Simulation summary

We ran PBE+D3(BJ) on an isolated sheet of SbGaSe2Te (R3m, no. 160) (1-layer) (remark: doubtful: the gap is so narrow that the bands may be crossed or inverted) and found that its computed smallest direct gap is 0.972 eV.